DFT results

When the (111) facet of YZrCu$_2$ (space group Amm2, #38) is calculated with PBEsol, the surface energy is 1.3 J/m2. We ran r2SCAN+rVV10 on Ba$_3$Al$_3$As$_5$ (space group R$\bar{3}$c, #167) and found that its magnetic moment is 0.0 μB/atom. When Tl$_2$CaCdF$_6$ (space group Pmma, #51) is calculated with r2SCAN+U, scaled to measurement, the energy of Mn²⁺'s emission from r2SCAN+U is 2.20 eV. When Mg$_8$Al$_{16}$O$_{31}$ (space group R3m, #160) is calculated with r²SCAN, the shear modulus is 104 GPa and the Young's modulus is 264 GPa. When RbTaW$_6$S$_{14}$ (space group P$\bar{6}$, #174) is calculated with r2SCAN+rVV10, the formation energy is -1.0 eV/atom. We ran G0W0 from HSE06, with spin-orbit coupling where it matters, at 300 K on ordered In$_{0.8}$Ga$_{0.2}$As (space group I$\bar{4}$m2, #119) (start: HSE06, carriers: electrons) and found that its density-of-states mass of the electrons by G0W0 is 0.03 mₑ. We ran r2SCAN+rVV10 on NaCr4Ru(CO)20(C2HNF2)3(CN)F2 (space group P1) and found that its volume is 14 Å³/atom. We ran r2SCAN+rVV10 on RbInSbTe (space group P$\bar{1}$, #2) and found that its volume is 39 Å³/atom. When the (102) facet of ordered Mg$_{0.25}$Hg$_{0.75}$Te (space group I$\bar{4}$2m, #121) is calculated with r2SCAN+rVV10, the surface energy is 0.3 J/m2. When Ta$_2$V$_3$S$_8$ (space group C2/m, #12) is calculated with r²SCAN, the bulk modulus is 71 GPa. We ran r²SCAN on Zr$_2$Sn (space group Pnma, #62) and found that its formation energy is -0.5 eV/atom. When Mn$_2$Co$_2$Al$_7$ (space group C2/m, #12) is calculated with r²SCAN, the bulk modulus is 122 GPa. We ran HSE06 on double perovskite Sr$_2$GdRuO$_6$ and found that its calculated band gap is 2.4 eV. We ran r²SCAN on Zr2MoSi2 (space group P4/mbm) and found that its density is 6.49 g/cm³, its energy above competing phases is 8 meV/atom, its cohesive energy is 6.11 eV/atom and its states at Fermi level is 0.31 per eV per atom. When ThTe2 (space group Pnma) is calculated with r2SCAN+rVV10, the volume is 32 Å³/atom. When 6H-BaTiO$_3$ is calculated with r²SCAN, the bulk modulus is 156 GPa. When BaTiO3 (P4mm) is measured, the bulk modulus is 162 GPa. When Pd$_{15}$Se$_2$ (space group P4mm, #99) is calculated with r²SCAN, the mean surface energy of the equilibrium shape is 0.91 J/m², the share of the equilibrium shape on its main form of face is 52 %, the flatness of the equilibrium shape is 2.43, the elongation of the equilibrium shape is 1, the sphericity of the equilibrium shape is 0.81 and the formation energy of a 5 nm particle is 0.058 eV per atom. When Sr$_{16}$Ca$_7$AlVW$_7$O$_{48}$ (space group P1, #1) is calculated with r2SCANh, the density is 5.85 g/cm³. We ran r2SCAN+U on MgMnO3 (space group R-3) and found that its magnetic moment is 0.6 μB/atom. We ran r2SCAN, from the Fermi surface on ordered Ta$_{1.5}$Nb$_{0.5}$Ni (space group Cmmm, #65) and found that its mean plasma frequency is 3.55 eV. We ran r2SCAN+rVV10 on Ta5Mo3AsSe15 (space group Cm) and found that its volume is 22 Å³/atom. We ran r²SCAN on HfTaNb$_4$Ge$_6$Sb$_5$Te (space group P4mm, #99) and found that its magnetic moment is 0.0 μB/atom. When Sc$_4$Ti$_8$C$_{11}$ (space group P2/m, #10) is calculated with a learned potential, on a structure that the potential relaxed and DFT didn't, the volume by a learned potential, on a structure that it relaxed and DFT didn't is 11.28 Å³ per atom, the formation energy by a learned potential, on a structure that it relaxed and DFT didn't is -0.759 eV per atom and the energy above rivals by a learned potential, on a structure that it relaxed and DFT didn't is 69 meV per atom. When YHf2N3 (space group P-3m1) is calculated with r²SCAN, the shear modulus is 169 GPa and the Young's modulus is 412 GPa.